DFT results

Zn₂CdSe₃ in Cmc2₁, #36 / MS-B86bl (remark: doubtful: it includes the strain energy of another functional's geometry) / E_f: -0.61 eV/atom